Hg3Ho in P63/mmc
functional: DFT-r2SCAN
crystallographic density Dx: 13.84 g cm⁻³
formation energy with respect to competing phases: -44 meV atom⁻¹
DOS at EF: 0.45 per eV per atom

W2TeSeS2 in Pm
functional: r2SCAN+rVV10
crystallographic density Dx: 8.40 g cm⁻³
formation energy with respect to competing phases: 30 meV atom⁻¹
cohesive energy: 5.30 eV per atom

La5GaTi4O17 in Pnnm
functional: DFT-r2SCAN
crystallographic density Dx: 6.05 g cm⁻³
formation energy with respect to competing phases: 12 meV atom⁻¹
cohesive energy: 6.82 eV per atom

Ag9Ti4C3 in R-3m
functional: DFT-r2SCAN
crystallographic density Dx: 8.30 g cm⁻³
formation energy with respect to competing phases: 34 meV atom⁻¹
cohesive energy: 4.59 eV per atom
DOS at EF: 0.31 per eV per atom

Hf3MgN in Cmcm
functional: DFT-r2SCAN
crystallographic density Dx: 10.73 g cm⁻³
formation energy with respect to competing phases: 99 meV atom⁻¹
cohesive energy: 5.86 eV per atom
DOS at EF: 0.52 per eV per atom

CeBaAs2 in Fd-3m
functional: r2SCAN+rVV10
crystallographic density Dx: 5.78 g cm⁻³
formation energy with respect to competing phases: 32 meV atom⁻¹
cohesive energy: 4.65 eV per atom

InGeS in R-3m
functional: r2SCAN+rVV10
crystallographic density Dx: 4.84 g cm⁻³
formation energy with respect to competing phases: 22 meV atom⁻¹
cohesive energy: 3.72 eV per atom

Nb9O8N in P4/mmm
functional: DFT-r2SCAN
crystallographic density Dx: 7.21 g cm⁻³
formation energy with respect to competing phases: 31 meV atom⁻¹
cohesive energy: 6.84 eV per atom
DOS at EF: 0.35 per eV per atom

ScIrSe3 in Pna21
functional: r2SCAN+rVV10
crystallographic density Dx: 7.93 g cm⁻³
formation energy with respect to competing phases: 175 meV atom⁻¹
cohesive energy: 4.96 eV per atom

aluminum antimonate (AlSbO4) in P-421m
functional: DFT-r2SCAN
crystallographic density Dx: 5.76 g cm⁻³
formation energy with respect to competing phases: 28 meV atom⁻¹
cohesive energy: 5.20 eV per atom

Ta2B2N in P-6m2
functional: DFT-PBEsol
crystallographic density Dx: 13.61 g cm⁻³
formation energy with respect to competing phases: 153 meV atom⁻¹
DOS at EF: 0.33 per eV per atom

delta′-Al3Li in Pm-3m
functional: DFT-r2SCAN
crystallographic density Dx: 2.29 g cm⁻³
formation energy with respect to competing phases: 10 meV atom⁻¹
cohesive energy: 3.18 eV per atom
DOS at EF: 0.30 per eV per atom

Y3SiSe2 in Immm
functional: DFT-r2SCAN
crystallographic density Dx: 5.12 g cm⁻³
formation energy with respect to competing phases: -9 meV atom⁻¹
cohesive energy: 5.44 eV per atom
DOS at EF: 0.28 per eV per atom

AlSc2Cu3O6 in P63/mcm
functional: r2SCAN+U
crystallographic density Dx: 4.74 g cm⁻³
formation energy with respect to competing phases: 33 meV atom⁻¹

U3BaK4O12 in Fmm2
functional: r2SCAN+rVV10
crystallographic density Dx: 5.44 g cm⁻³
formation energy with respect to competing phases: 50 meV atom⁻¹
cohesive energy: 5.91 eV per atom

Zr3CrSc3MgN8 in P2/m
functional: DFT-r2SCAN
crystallographic density Dx: 5.51 g cm⁻³
formation energy with respect to competing phases: 54 meV atom⁻¹
cohesive energy: 6.33 eV per atom
DOS at EF: 0.15 per eV per atom